First-principles data

formula  space group  method  theoretical lowest direct energy gap with spin–orbit effects [eV]
K2MgSnS4  I-4  r2SCAN+rVV10  3.00
PbSnGeBr6  P4_2nm, #102  r2SCAN+rVV10  1.71
Sb3SeI4Cl3  P3m1  r2SCAN+rVV10  1.90
Rb2SnCl2F2  I4/mmm, #139  r2SCAN+rVV10  2.41
SnP2O6  C2/c, #15  r2SCAN meta-GGA  3.60
RaSbO2I  Cmcm  r2SCAN+rVV10  2.81
AuGaS2  Pc  r2SCAN meta-GGA  1.45
TlZrPS5  P-1, #2  r2SCAN+rVV10  2.00